DFT results

| formula | case | method | work function [eV] |
|---|---|---|---|
| NbSnS₄ | Al_Sn in a sheet, 16.7% Al doping | DFT (PBEsol) | 5.65 |